Computed values

PBE+D4 gives CsCl-type cesium auride (under uniaxial strain of -1.2% in the [001] direction) (remark: without LO-TO splitting) a highest optical phonon frequency at Γ of 58 1/cm.